Computed values

Formula & Space group & Functional & Result \\
\hline
Ba$_{2}$Rh$_{2}$I & P6$_{3}$/mmc & r2SCAN meta-GGA & density ρ 6.19 g/cm³; energy relative to competing phases -66 meV atom⁻¹; atomisation energy per atom 4.09 eV per atom; DOS(E$_{F}$) 0.66 per eV per atom \\
TmZn$_{5}$ & P6/mmm & r2SCAN meta-GGA & density ρ 8.48 g/cm³; energy relative to competing phases 3 meV atom⁻¹; DOS(E$_{F}$) 0.28 per eV per atom \\